Computed values

| crystal | symmetry | system | functional | spectral absorptance of the suspended film at a wavelength of 589 nm [%] | spectral absorptance of the suspended film at a wavelength of 193 nm [%] |
|---|---|---|---|---|---|
| CsH2I(010) surface | Pmmn, no. 59 | 11.1 Å film | r²SCAN | 0.000 | 10.18 |
| Mg2NF(001) surface | I41/amd, no. 141 | 5.0 Å film | HSE12s | 0.000 | 3.805 |